Calculated properties

AcGaO3 (space group Pm-3m) by HSE06 -> enthalpy of formation -2.8 eV/atom
Sr<sub>5</sub>Ti<sub>5</sub>O<sub>13</sub> (space group P-1, No. 2) by r2SCAN -> B<sub>0</sub> 140 GPa
Ba4PdO6 (space group R-3c) by r2SCAN -> BTE-calculated LTC along the a axis at 300 K using r2SCAN 2.66 W/mK, κ<sub>L</sub> along b at 300 K (r2SCAN, phonon BTE) 2.66 W/mK, lattice thermal conductivity along [001] at 300 K obtained by solving the BTE with r2SCAN force constants 3.27 W/mK, thermal-conductivity-weighted median phonon mean free path at 300 K from r2SCAN BTE calculations 20.9 nm, r2SCAN-BTE orientationally averaged lattice thermal conductivity at 300 K in the isotopically pure limit 2.88 W/mK, fractional four-phonon contribution to the inverse lifetime of heat-carrying phonons at 300 K from Boltzmann transport theory at the r2SCAN level 4.9 %
Ba<sub>3</sub>Al<sub>2</sub>O<sub>6</sub> (space group P2<sub>1</sub>/c, No. 14), spin polarisation off by r2SCAN -> atomic volume 16 A^3/atom